According to DD-RSH-CAM, a N substitutional on Te in rhombohedral GeTe has a nearest-neighbor N-Ge distance (charge state -1) of 1.92 Å and a Δr(N) from the lattice site, q = -1 of 0.84 Å.